Computed values

DFT (r2SCAN) gives a gadolinium disilicate(010) slab in P2₁/c, monoclinic (11.0 Å slab) an ionization potential of 6.2 eV.